Calculated properties

* CuTe [P-3m1]: PBEsol with the coupling to phonons electronic specific heat coefficient γ 3.55 mJ/(mol K²)
* LaNiSb [P63/mmc], compare: mixture: RPBE against the same mixture RPBE reaction energy for formation from the competing phases -14 meV per atom
* InGaS3 [Cmc21]: a fit to the RPA's screening (on r2SCAN's bands) screening parameter μ 1.26 Å⁻¹
* trigonal As2LaLi2 [P-3m1]: GGA-PBE enthalpy of formation -0.90 eV per atom
* orthorhombic AuPdTa [Pnma]: a learned potential, Reuss's bound at 300 K, on a structure that the potential relaxed and DFT didn't MLIP-predicted bulk modulus (Reuss average) at 300 K 214.2 GPa
* tetragonal zirconium silicon telluride [P4/nmm]: r2SCAN+rVV10 enthalpy of formation -0.91 eV per atom
* Cs3SbSe4 [Cmc21]: r2SCAN+rVV10 V/N 40.0 Å³ per atom
* orthorhombic Cl2I3K [Cmcm]: r2SCAN+rVV10 enthalpy of formation -0.84 eV per atom
* α-gallium germanium telluride: HSE calculated band-gap energy 0.56 eV
* half-Heusler LiMgSb [F-43m]: r²SCAN enthalpy of formation -0.70 eV per atom
* orthorhombic Ge2LiSr [Pnma]: r2SCAN+rVV10 net magnetic moment μ 0.00 μB/atom
* orthorhombic InMg2Sr [Cmcm]: r²SCAN ρ_calc 3.63 g/cc, ΔE vs. competing phases 16 meV per atom, cohesive energy 2.21 eV per atom, N(E_F) 0.43 per eV per atom